{"compound": "Li2HfBr6", "space_group": "P-31m", "system": "neutral Li vacancy, 27-atom cell", "method": "HSE06+D3(BJ)", "theoretical max. energy gap near E_F [eV]": 4.023, "theoretical HOMO-LUMO energy gap ΔE_HL [eV]": 0.000, "cell spin magnetic moment [Bohr magnetons]": 1, "maximum local spin moment [Bohr magnetons]": 0.120}
{"compound": "SnSb3Te6", "space_group": "Cm", "system": "atomically thin sheet, 2 layers", "method": "LDA", "average DOS within approximately ±0.2 eV of the Fermi level [states/eV per atom]": 0.363}